Computed values

Q: What does MS1 give for neutral Inᵢ in Hf4 In1 Te8 (R3̄m, no. 166) (supercell of 26 atoms)?
A: The density of states within about 0.4 eV of the Fermi level is 0.393 states/eV per atom.

Q: What does r²SCAN+rVV10 give for a sheet of Sn2Te3 (Pnma) (2 layers)?
A: The work function is 4.98 eV.

Q: What does HSE06 give for K_Sr in perovskite SrHfS₃ (1 out of 8) (remark: doubtful: it includes the strain energy of another functional's geometry)?
A: The substitution energy is 4.15 eV.

Q: What does r2SCAN give for Cs2I3Br (Cm)?
A: The bulk modulus is 8 GPa.

Task: estimate the r2SCAN result for In2 O1 Y4 (P2₁/m, no. 11).
Answer: lattice constant a 6.362 Å, lattice constant b 6.859 Å, lattice constant c 9.061 Å, density 5.393 g/cm³, mean distance to the nearest neighbour 2.474 Å and β of the conventional cell 110.5 °

Task: estimate the r2SCAN result for Ti_Sn in NiAs-type SnCu (1 out of 16).
Answer: lattice constant a 4.128 Å, lattice constant c 4.994 Å, mean distance from the doped site to its 6 nearest neighbours 2.692 Å and change in volume per atom -0.798 %

Task: estimate the PBEsol result for the (001) surface of Nb2 Si6 Ta1 (C222, no. 21) (thickness t = 13.1 Å).
Answer: work function 4.13 eV

Task: estimate the PBEsol result for Se_Sb (site 2 of 3) in Ga3 In4 Sb7 (R3, no. 146) (1 out of 14) (remark: doubtful).
Answer: substitution energy -0.42 eV

Task: estimate the PBEsol result for neutral Pd_Nb (site 2 of 4) in Ir1 Nb4 Pd3 Si4 (Pm, no. 6) (24-atom cell, chemical potentials of the pure elements).
Answer: formation energy 0.87 eV

Task: estimate the SevenNet-l3i5 (machine-learned potential) result for the (100) surface of Fe1 Ir2 Ni1 (I4̄m2, no. 119) (thickness t = 5.5 Å).
Answer: surface energy 2.53 J/m2

Task: estimate the r2SCAN result for Ba1 Cd2 Cs2 S4 (C2/m, no. 12) (remark: doubtful).
Answer: hole mass (harmonic mean over directions) 1.671 m_e

Q: What does HSE06 give for the (100) surface of O4 Ti1 V1 (Pmma, no. 51) (thickness t = 7.6 Å) (remark: doubtful: it includes the strain energy of another functional's geometry)?
A: The surface energy is 0.70 J/m2.

Q: What does r2SCAN give for Cu1 Ga1 Mn1 Se3 (P1, no. 1)?
A: The magnetic moment is 0.83 μB/atom.

Task: estimate the PBEsol result for As1 Au2 O8 P1 (C2, no. 5).
Answer: longitudinal speed of sound in a polycrystal 2.866 km/s, transverse speed of sound in a polycrystal 1.600 km/s and elastic Debye temperature 214.8 K

Task: estimate the HSE06 result for HfMn2Pt9 (P4/mmm).
Answer: density of states within about 0.4 eV of the Fermi level 0.460 states/eV per atom, spin polarisation near the Fermi level 9.50 % and largest spin moment on one atom 4.379 μB

Task: estimate the PBEsol result for Rh3 Ti2 (I4/mmm, no. 139).
Answer: volume 14.4 Å³/atom

Task: estimate the r2SCAN result for a (10-10) film of Mg3Sc3Pd2Au (about 12 Å thick (on the ordered crystal's own axes), with Cd for the outermost Mg).
Answer: work function 3.68 eV

Q: What does LDA give for the (100) surface of Ag1 Ge1 Ni1 Sr1 (P4/nmm, no. 129) (thickness t = 7.9 Å)?
A: The density of states within about 0.2 eV of the Fermi level is 0.496 states/eV per atom.

Task: estimate the r²SCAN+D3(BJ) result for ScCl3 (R-3).
Answer: lattice constant a 6.350 Å, lattice constant c 17.55 Å, density 2.460 g/cm³, mean distance to the nearest neighbour 2.489 Å and mean distance from Sc to its 6 nearest neighbours 2.489 Å
Measurements on it find a = 6.38, c = 17.78 Å (α-TiCl3 type, X-ray diffraction) and a density of 2.4 g/cm³ (298 K).

Q: What does LDA give for neutral Cl_At in At1 Cl5 La2 (Pm, no. 6) (32-atom cell, chemical potentials of the pure elements) (remark: doubtful: it includes the strain energy of another functional's geometry)?
A: The formation energy is -1.24 eV.

Task: estimate the HSE06 result for the (101̄0) surface of Ge2 Rh3 Zr1 (P6₃/mmc, no. 194) (thickness t = 11.0 Å).
Answer: computed band gap 0.00 eV

Task: estimate the GAM result for the (10-10) surface of GaAl2C (P63/mmc) (7.9 Å film).
Answer: work function 4.01 eV

Q: What does r2SCAN give for Ca2Zn7In (C222)?
A: The lattice constant a is 6.026 Å, the lattice constant b is 6.033 Å and the lattice constant c is 10.71 Å.

Q: What does r²SCAN+rVV10 give for Fe substituting for Cu in LaCu3O4 (Pm-3n) (1 in 12)?
A: The substitution energy is -1.28 eV.